Calculated properties

Q: What does DFT (r2SCAN) give for Cs2NaInBr5Cl (I4mm)?
A: The highest Γ-point phonon frequency of the simulation cell is 242.3 cm⁻¹ and the mixing energy relative to Cs2NaInCl6 and Cs2NaInBr6 in the Fm-3m structure is 2.265 meV per atom.

Task: estimate the PET-OMat-S (machine-learned potential) result for Sc3Rh3Fe2CoCd3 (Imm2).
Answer: highest Γ-point phonon frequency of the simulation cell 219.4 cm⁻¹ and mixing energy relative to ScRhFeCd and ScRhCoCd in the F-43m structure -0.316 meV per atom

Task: estimate the DFT (r2SCAN) result for Sr3STe2 (C2/m).
Answer: highest Γ-point phonon frequency of the simulation cell 209.3 cm⁻¹

Task: estimate the DFT (r2SCAN) result for ordered Zr0.5Ti0.5Se2 (P-1) (remark: doubtful: this method may have relaxed the cell to another structure than the given one).
Answer: highest Γ-point phonon frequency of the simulation cell 279.8 cm⁻¹